* 3C-gallium phosphide, gallium-site silicon neighboring a hydrogen interstitial defect, charge +1, spin 1/2, about C3v symmetry, nucleus: H with 1 P at 1.62 Å and 1 Si at 1.63 Å, part of the defect, 1.62 Å from the atom with the most spin: HSE06 hybrid DFT (remark: this charge is never the stable one) ¹H HFC Axx (principal value of smallest magnitude) -18.0 MHz, middle principal ¹H HFC value by magnitude -100 MHz, ¹H principal hyperfine coupling constant (largest in magnitude) -100 MHz